Calculated properties

DFT-r2SCAN run on GdPt2Si2 [P4/nmm] finished: shear modulus = 43.6 GPa, Young's modulus = 120 GPa
DFT-r2SCAN run on orthorhombic Zr3Co [Cmcm], spin-paired calculation finished: shear modulus = 35 GPa, Young's modulus = 93 GPa
DFT-PBE run on orthorhombic DyNiGa [Pnma] finished: shear modulus = 25.7 GPa, Young's modulus = 71 GPa
DFT-r2SCAN run on Mn2Pd4InSb [P4/mmm] finished: shear modulus = 29 GPa, Young's modulus = 81 GPa
r²SCAN+rVV10 run on hexagonal CsNbMo2S6 [P-62m] finished: shear modulus = 24 GPa, Young's modulus = 62 GPa
r²SCAN+rVV10 run on monoclinic Ca2Mg(BO3)2 [C2/m] finished: shear modulus = 38 GPa, Young's modulus = 104 GPa
DFT-r2SCAN run on tetragonal Li2ClF [P4/mmm] finished: shear modulus = 30 GPa, Young's modulus = 75 GPa
DFT-PBE run on half-Heusler VFeSb finished: shear modulus = 60 GPa, Young's modulus = 160 GPa
DFT-r2SCAN run on La2SbO2 [I4/mmm] finished: shear modulus = 32 GPa, Young's modulus = 82 GPa
r²SCAN+rVV10 run on triclinic Mg8O7(OH)2 [P-1] finished: shear modulus = 98 GPa, Young's modulus = 238 GPa
DFT-PBE run on cubic HfTiMo4 [F-43m] finished: shear modulus = 65 GPa, Young's modulus = 175 GPa
r²SCAN+rVV10 run on rhombohedral CrBO3 [R-3c] finished: shear modulus = 126 GPa, Young's modulus = 318 GPa
DFT-r2SCAN run on BaEu2TiO5 [Immm] finished: shear modulus = 64 GPa, Young's modulus = 165 GPa
DFT-r2SCAN run on monoclinic Be7B2Se10 [C2] finished: shear modulus = 56 GPa, Young's modulus = 136 GPa
DFT-PBE run on orthorhombic ZrCoSi2 [Cmcm] finished: shear modulus = 58 GPa, Young's modulus = 155 GPa
DFT-r2SCAN run on CoCuAl6 [Pmc21] finished: shear modulus = 69 GPa, Young's modulus = 172 GPa
r²SCAN+rVV10 run on orthorhombic Na2BiSb [P212121] finished: shear modulus = 6 GPa, Young's modulus = 17 GPa
r²SCAN+rVV10 run on CsAlTi2O6 [P-1] finished: shear modulus = 40 GPa, Young's modulus = 104 GPa
DFT-PBE run on cubic TmMgPt2 [Fm-3m] finished: shear modulus = 27.1 GPa, Young's modulus = 75 GPa
r²SCAN+rVV10 run on tetragonal BaCrSi2O6 [I4/mmm] finished: shear modulus = 31 GPa, Young's modulus = 83 GPa
r²SCAN+rVV10 run on ReOs3Si3As [R3] finished: shear modulus = 75 GPa, Young's modulus = 202 GPa
DFT-r2SCAN run on monoclinic CaMgU2O8 [C2/m] finished: shear modulus = 55 GPa, Young's modulus = 143 GPa
r²SCAN+rVV10 run on monoclinic Eu4I5Br3 [Pm] finished: shear modulus = 13 GPa, Young's modulus = 36 GPa
DFT-PBE run on D019 WCo3 [P63/mmc] finished: shear modulus = 146.7 GPa, Young's modulus = 375 GPa